Calculated properties

1. surface reaction HCl(ads) → Cl(ads) + H(ads) on Si-terminated TaSi2(10-12): harmonic transition-state theory on RPBE//rev-vdW-DF2 log10 k_fwd (s⁻¹) at 200 °C 10.2, log10 k_fwd (s⁻¹) at 300 °C 10.4, log10 k_fwd (s⁻¹) at 400 °C 10.6, log10 of the backward rate constant in site⁻¹ s⁻¹ at 300 °C and unit coverages 2.2, base-10 logarithm of the reactive sticking coefficient at 300 °C -3.9
2. clean Ru(0001) surface, tetrakis(dimethylamido)hafnium adsorbed on a full inhibitor layer of 1,3-dimethylimidazol-2-ylidene (bound by IMe → C5H7N2* + ½ H2; 3.8 per nm²), less one molecule per cell,, 1.57 nm² supercell: r2SCAN+rVV10 minimum distance between hydrogen atoms of the molecule and hydrogen atoms of the inhibitors 2.08 Å, z-position of the precursor Hf relative to the top heavy atom of the undisturbed layer 2.0 Å, net Bader charge of the adsorbed molecule -0.04 e
3. gas-phase dissociative electron attachment e⁻ + Ti(CH2SiMe3)Cl3 → TiCl3⁻ + CH2SiMe3: ωB97M-V//ωB97X-D3(BJ) (remark: not checked against measurements) thermochemical threshold at 0 K 0.09 eV
4. the gas-phase ligand exchange SiH2Cl2 + AlI3 → SiH2ClI + AlClI2: CCSD(T)//ωB97X-D3(BJ) (remark: not checked against measurements; its basis overbinds saddles with such heavy atoms, so the barrier is probably too low) activation enthalpy at 298 K relative to the separated reactants on the singlet surface 47.9 kJ mol⁻¹
5. an isolated pair of neutral Ba and Hf atoms, lowest electronic state found: scalar-relativistic r2SCAN energy of the HOMO with the atoms 1.5 Å apart -3.70 eV, energy of the HOMO with the atoms 1.6 Å apart -3.25 eV, energy of the HOMO with the atoms 1.8 Å apart -2.67 eV, energy of the HOMO with the atoms 2 Å apart -2.77 eV, energy of the HOMO with the atoms 2.2 Å apart -3.03 eV, energy of the HOMO with the atoms 2.4 Å apart -2.81 eV
6. polar orthorhombic (Pca21) ZrO2 with Ga on 3.12% of the cation sites and F on 1.56% of the anion sites, stress-free, one quasi-random Zr31GaO63F cell, single domain, axis 1 the long one and 3 along the polarization as counted from fluorite: r2SCAN+rVV10 (remark: not checked against measurements) piezoelectric stress constant e33 -1.71 C/m², piezoelectric stress constant e31 -1.91 C/m², piezoelectric stress constant e32 -1.96 C/m², piezoelectric stress constant e15 -0.33 C/m², piezoelectric stress constant e24 0.74 C/m²
7. amorphous HfO2 with 6.7 OH/nm², H2 adsorbed on a full inhibitor layer of butanethiol (bound by BuSH + OH* → C4H9S* + H2O; 3.3 per nm²), 1.19 nm² supercell: ωB97M-V//r2SCAN+rVV10 (remark: r2SCAN+rVV10 missed its lab check on layers' densities and losses; one patch of a glass that a learned potential made) adsorption energy for molecular (undissociated) adsorption, negative if favourable -0.05 eV
8. SiO2/4H-SiC (polar faces), model's 21 Si atoms bonded to four O in the amorphous SiO2 in a stack: PBEsol on HSE06 geometries (remark: atoms' shifts narrowly missed their lab check; one small model of the interface; the frozen core made Si's shifts 12% too large in test molecules; includes this model's interface dipole) mean initial-state Si 2p binding-energy shift (relative to the mean line inside the 4H-SiC) 0.85 eV, lowest initial-state Si 2p binding-energy shift (relative to the mean line inside the 4H-SiC) 0.38 eV, highest initial-state Si 2p binding-energy shift (relative to the mean line inside the 4H-SiC) 1.17 eV
9. AlCl3 on the pristine TiO2-terminated (001) surface of tetragonal SrTiO3, 0.83 intact molecules per nm²: r2SCAN+rVV10 (remark: partly dissociated, with a bond stretched by over 18%; the real surface's reconstruction is left out) shortest interfacial Cl-Ti bond, adsorbate Cl to substrate Ti 2.36 Å, shortest interfacial Al-O bond, adsorbate Al to substrate O 1.87 Å, largest change in aluminum-chlorine bond length on adsorption 0.419 Å
10. WO2Br* dissociation to WOBr* + O* at the (110) surface of tungsten: RPBE//rev-vdW-DF2 ETS − EIS, with the adsorbed reactant as initial state 0.13 eV
11. O vacancy in amorphous In–Ga–Zn–O with a cation ratio In:Ga:Zn of 1:1:2, simulation cell of 162 atoms, sample ID 4, Fermi level at the conduction band bottom, energies vs. ½O2: DD-PBE0 (remark: a learned potential made the glass; not checked against measurements) formation energy at the most stable site in charge state +2 3.40 eV, formation energy at the most stable site in charge state 0 2.36 eV
12. Si2N2O (Cmc2_1), vacant silicon site, total magnetization (μB): 0 for q = 0, 1 for q = -1, metastable minimum for q = -1: DD-r2SCAN (remark: one charge is never the lowest (negative U)) transition level ε(0/−1) measured from the VBM 3.88 eV, transition level ε(0/−1) measured down from the CBM 4.17 eV
13. amorphous oxide of In and Zn in the atomic ratio 1:1, O atom (bonded to 3 In and 1 Zn; 3.32 Å from the defect) at an O vacancy holding one H (charge -1; as H on metal; the missing O was bonded to 2 In and 1 Zn; nearest metals In at 1.9 Å, Zn at 2.1 Å, In at 2.2 Å, In at 3.2 Å and Zn at 3.6 Å): LAK on r2SCAN geometries (remark: such values missed their lab check; a learned potential made the glass; the structure isn't a minimum in HSE06; it may ionize in a larger cell; metals trap two of the electrons, and in HSE06 such forms are almost never as stable as charge +1) oxygen-17 quadrupolar coupling C_Q -2.65 MHz
14. perovskite-phase SrTiO3 with Ba occupying 4 of the Sr sites in 8 formula units, one quasi-random cell, (001) film at -3% biaxial strain, space group P42mc, pseudocubic axes a ≤ b: LDA (remark: not checked against measurements; for one orientation of the dopants; omits the quantum motion that keeps real SrTiO3 non-polar; includes local shifts around the defects) mean polar displacement Δ_Ti along a 0.000 Å, average polar displacement of Ti along b 0.000 Å, c component of the average Ti polar displacement 0.211 Å
15. Ta (Im-3m), diffusion of interstitial chlorine: RPBE + harmonic transition-state theory on rescaled r2SCAN geometries and vibrations (remark: not checked against measurements; most of the impurity would be trapped at vacancies, so a measured diffusivity would be lower) log10 diffusivity (m²/s, T = 100 °C) -19.7, log10 diffusivity (m²/s, T = 400 °C) -14.0, log10 diffusivity (m²/s, T = 800 °C) -11.3, activation energy for diffusion from the Arrhenius slope at 400 °C 0.95 eV, log₁₀ of the diffusivity prefactor in m²/s at 400 °C -6.8
16. H3O⁺-assisted hydrolytic Si–C bond rupture in aqueous medium (Si(OH)3-C(SiH3)3 cluster for SiC or SiCO), 3 additional explicit water molecules, 1 M etchant, associative mechanism: ωB97M-V/C-PCM//B3LYP-D4 (remark: this method missed its lab check; probably too high, as the hydronium must stay beside the bond) Gibbs energy change ΔG for forming the prereaction complex from the separated reactants at 25 °C 29.2 kJ mol⁻¹, Gibbs free energy of the first transition state (Si-O bond formation) relative to the separated reactants at 25 °C 99.9 kJ mol⁻¹, ΔG‡ of TS2 for Si–C cleavage with 3 H transfers at 25 °C, measured from the separated reactants 197.2 kJ mol⁻¹, Gibbs free energy of the product complex relative to the separated reactants at 25 °C -20.9 kJ mol⁻¹
17. H⁻ formation from gas-phase BHF⁻ by neutral loss of BF: ωB97M-V//ωB97X-D3(BJ) (remark: not checked against measurements) E_diss at 0 K 1.56 eV
18. atomic H on the Al-terminated θ-CuAl2(001) surface, 7 H adatoms per cell (9.6 nm⁻²), the most weakly bound one in its preferred site while the rest remain adsorbed: rev-vdW-DF2 h_H above the clean-surface top atomic plane 1.86 Å, closest hydrogen–aluminum contact distance 1.61 Å, minimum separation between this H and the remaining H adatoms 2.55 Å, H Bader charge -0.65 e
19. clean Cu(111) surface, reaction [CH3O3S]* + HfCp(NMe2)3 → NMe2* + [CH3O3S]Hf(C5H5)(NMe2)2 (HfCp(NMe2)3 = (cyclopentadienyl)tris(dimethylamido)hafnium) at a full inhibitor layer of methanesulfonic acid (bound by MeSO3H → CH3SO3* + ½ H2; 5.4 per nm²), at a gas pressure of 10 Pa, in a 1.48 nm² simulation cell: transition-state theory on rev-vdW-DF2//r2SCAN+rVV10 (remark: not checked against measurements; a surface atom is drawn up, over an unknown barrier; an inhibitor lifts off the surface, over an unknown barrier; from a constrained structure, not a true saddle; the reference layer relaxed to a lower form; with estimated vibrations) log10 of the net rate per site in s⁻¹ at 150 °C, ignoring competing reactions -16.6, log10 of the net rate per site in s⁻¹ at 250 °C, ignoring competing reactions -14.0, log10 of the net rate per site in s⁻¹ at 350 °C, ignoring competing reactions -12.1
20. Pca2₁ ZrO2 with 18.8% Dy on cation sites, compensated by vacancies on 4.69% of O sites, σ = 0, Zr26Dy6O61 SQS (one configuration), monodomain, direction 1 = longest axis, direction 3 = +P defined from the fluorite structure: r2SCAN+rVV10 (remark: not checked against measurements; the polar phase is strongly distorted; a more distorted form of the stress-free polar phase is lower) C44 64 GPa, C55 56 GPa, C66 73 GPa
21. SrNbO3 (Pnma), r2SCAN structure, axes a < c < b: LAK ballistic conductance per unit area across the (001) plane 0.513 ×10¹⁵ S/m², ballistic conductance per unit area across the (100) plane 0.519 ×10¹⁵ S/m², ballistic conductance per unit area across the (010) plane 0.445 ×10¹⁵ S/m², ballistic conductance per unit area across the (110) plane 0.533 ×10¹⁵ S/m², ballistic conductance per unit area across the (101) plane 0.452 ×10¹⁵ S/m², ballistic conductance per unit area across the (011) plane 0.530 ×10¹⁵ S/m²
22. acid hydrolysis of the Si–N bond in the silicon nitride cluster model Si(NH2)2(OH)-NH2 by H3O⁺ in aqueous solution, 3 additional explicit water molecules, 1 M etchant, associative mechanism: ωB97M-V/C-PCM//B3LYP-D4 (remark: this method missed its lab check) Gibbs energy change ΔG for forming the prereaction complex from the separated reactants at 25 °C -31.5 kJ mol⁻¹, Gibbs free energy of the first transition state (Si-O bond formation) relative to the separated reactants at 25 °C -9.5 kJ mol⁻¹, relative Gibbs energy of TS2 (3 H transfers, 25 °C, separated reactants = 0) -6.0 kJ mol⁻¹, G(INT2, adduct) − G(separated reactants) at 25 °C -87.8 kJ mol⁻¹, free energy at 25 °C of the third activated complex (cleavage of the Si-N bond) with the separated reactants taken as zero -59.1 kJ mol⁻¹, Gibbs free energy of the product complex relative to the separated reactants at 25 °C -133.6 kJ mol⁻¹
23. amorphous Al2O3 with 7.2 OH/nm², reaction Mo(C6H6)2 → Mo(C6H6)* + C6H6 at a full inhibitor layer of bis(dimethylamino)dimethylsilane (bound by SiMe2(NMe2)2 + H* → SiC4H12N* + C2H7N; 1.8 per nm²), 1.11 nm² supercell: r2SCAN+rVV10 (remark: not checked against measurements; a structure isn't fully relaxed; one patch of a glass that a learned potential made; the slab has a lower form) overall reaction energy, separated reactants to separated products 2.08 eV
24. Te-doped tetragonal HfO2 (P42/nmc) with 6.25% of the cation sites substituted, zero stress, one Hf30Te2O64 special quasirandom structure (SQS): LDA (remark: the same calculation in r2SCAN+rVV10 missed its lab check; the tetragonal cell is distorted, and is tetragonal only on average) ⟨ε^S⟩, static relative permittivity 35.8, lowest principal clamped static permittivity ε^S 22.6, intermediate principal value of the clamped static dielectric tensor 36.2, maximum principal value of the clamped static dielectric tensor (constant strain) 48.6
25. amorphous indium gallium zinc oxide with an atomic ratio of In:Ga:Zn = 2:2:1, O atom (bonded to 1 In, 1 Ga and 1 Zn at 1.79 to 2.05 Å), quenched, defect-free, sample ID 2: r2SCAN with semicore states (remark: such values missed their lab check; a learned potential made the glass) oxygen-17 quadrupolar coupling C_Q 5.47 MHz
26. 2H-MoTe2 (P63/mmc) with a substitutional Ta_Mo density of 4.1×10²⁰ cm⁻³ (3.12% of the Mo sublattice), bulk layered host at its undoped r2SCAN+rVV10 lattice constants, regularly spaced neutral dopants, without spin-orbit effects: TASK on r2SCAN+rVV10 geometries (remark: the same calculation in HSE06 missed its lab check) calculated bandgap shift upon doping, measured between the host-like band edges -0.025 eV
27. Hf-doped wurtzite AlN with Hf on 6.25% of cation sites and charge-compensating vacancies on 2.08% of cation sites, (0001) film, 0% biaxial strain, one Al44Hf3N48 SQS: r2SCAN+rVV10 (remark: this method missed its lab check) basal-plane high-frequency permittivity ε∞,11, 3 ∥ c 4.40, electronic dielectric constant along [0001] 4.60
28. the gas-phase reaction Sc(OMe)3 + H2O → Sc(OH)(OMe)2 + MeOH: CCSD(T)//PBE0-D3(BJ) (remark: not checked against measurements) enthalpy of reaction at 298 K 9.3 kJ mol⁻¹
29. amorphous HfO2 on an amorphous In2O3 substrate, O atom (bonded to 1 H at 0.99 Å and 2 Hf at 2.06 to 2.12 Å; bonded to the added H; 1.7 Å into the amorphous HfO2 from the interface) at an O vacancy with added 2 H (charge +4; 0.3 Å into the amorphous In2O3 from the interface) in a stack: PBEsol ΔSCF on HSE06 geometries (remark: atoms' shifts narrowly missed their lab check; one small model of the interface; includes a wider rearrangement of the stack; atoms move off their sites; the passivant doesn't stay bonded at the defect; includes this model's interface dipole) oxygen 1s binding energy minus its average over the interior of the amorphous In2O3 lacking the defect 1.76 eV, initial-state (IS) core-level shift ΔEIS of O 1s, with the mean binding energy inside the defect-free amorphous In2O3 taken as zero 0.64 eV, final-state contribution to the O 1s core-level shift relative to the mean line inside defect-free amorphous In2O3 1.12 eV
30. amorphous indium gallium zinc oxide with an atomic ratio of In:Ga:Zn = 5:1:3, O atom (bonded to 2 In, 1 Ga and 1 Zn; 3.74 Å from the defect) at an O vacancy holding one H (charge +1; as H on metal; the missing O was bonded to 3 In and 1 Zn; nearest metals Zn at 1.8 Å, In at 2.2 Å, In at 2.3 Å, In at 2.5 Å and In at 3.6 Å): HSE06 on r2SCAN geometries (remark: such values missed their lab check; a learned potential made the glass) oxygen-17 quadrupolar coupling C_Q -1.49 MHz
31. wurtzite GaN (P6_3mc), aluminum replacing gallium neighboring the hydrogen interstitial, charge -1, atom: Ga with 1 H at 1.84 Å and 4 N at 1.97 to 2.03 Å, 1.8 Å from the defect: HSE06 ΔSCF on r2SCAN geometries (remark: such values missed their lab check, which had only other elements) ΔBE(Ga 2p) vs. defect-free bulk -0.69 eV
32. reaction Mo(PhEt)2* → Mo(cyclo[C(CHCH3)CHCHCHCHCH])(PhEt)* + H* on Mo(321), PhEt: ethylbenzene: RPBE//rev-vdW-DF2 ETS − EIS, with the adsorbed reactant as initial state 0.77 eV, energy of the activated complex relative to the reactant in the gas phase -2.12 eV